DFT results

With r²SCAN+rVV10, we obtain for FeVTe3 [P21/m] a modulus of rigidity of 18 GPa and a Young's modulus (Y) of 44 GPa.
Calculations on Th3ScN [Pm-3m] with r2SCAN yield a modulus of rigidity of 48 GPa and a Young's modulus (Y) of 121 GPa.
Calculations on WN2 [Fd-3m] with r2SCAN yield a modulus of rigidity of 28 GPa and a Young's modulus (Y) of 79 GPa.
Calculations on Mg3Pt4Ga [R3] with r2SCAN yield a modulus of rigidity of 23 GPa and a Young's modulus (Y) of 66 GPa.
Calculations on ScCo47Ga16 [Fmm2] with r2SCAN yield a modulus of rigidity of 87 GPa and a Young's modulus (Y) of 224 GPa.
Calculations on TiGeO4 [I41md] with r2SCAN yield a modulus of rigidity of 128 GPa and a Young's modulus (Y) of 326 GPa.
Calculations on Mn3Ga9Si [P63/mmc] (no spin) with r2SCAN yield a modulus of rigidity of 59.7 GPa and a Young's modulus (Y) of 153 GPa.
With r2SCAN, we obtain for Y3GaN [Pm-3m] a modulus of rigidity of 71 GPa and a Young's modulus (Y) of 171 GPa.